Simulation summary

| compound | system | functional | remark | result |
|---|---|---|---|---|
| fully H-covered Ge(111) surface (one terminal H per first-layer Ge) | band of the rock of CH3 bonded to N (the 2nd highest in wavenumber of 3 such; 3 modes per cell) at the reacting site after the step Ge-H* + Hf(NMe2)4 → Ge-Hf(NMe2)3* + HNMe2, 1.2 nm² supercell | r2SCAN+rVV10 | the product may have lower forms | harmonic wavenumber (intensity-weighted mean) 1147 cm-1; harmonic wavenumber with D in place of H 922 cm-1 |
| bare Mo(110) surface | gain peak (mostly the symmetric stretch of H bonded to Mo and Si) in the infrared difference spectrum (after less before, reacting groups only, field normal to the surface, 20 cm-1 line width) of the step SiH2Cl* → SiH2* + Cl* (earlier: SiH2Cl2 dissociates at its bond to Cl), 1.1 nm² supercell | r2SCAN+rVV10 | such values missed their lab check in r2SCAN+rVV10; the product may have lower forms | harmonic wavenumber 1578 cm-1 |
| α-cristobalite SiO2(101) with 4.9 single silanols per nm² | band of the bend of OH bonded to Si (mixed with the Si-O stretch of OH bonded to Si; one mode per cell) at the reacting site after the step O-HfBr3* + H2S → O-HfBr2(SH)* + HBr (earlier: HfBr4 binds at O-H and loses Br as HBr), 1.6 nm² cell | r2SCAN+rVV10 | such values missed their lab check in r2SCAN+rVV10; the product may have lower forms | harmonic wavenumber 1011 cm-1 |
| Ru(0001), with a quarter layer of O in hcp hollows (2×2) | band of the rock of CH3 bonded to In (4 modes per cell) at the reacting site after the step InMe3 → InMe2* + Me*, 1.0 nm² cell | GGA-PBEsol | such values missed their lab check in r2SCAN+rVV10; another conformer than in r2SCAN+rVV10; the product may have lower forms | harmonic wavenumber (intensity-weighted mean) 736 cm-1 |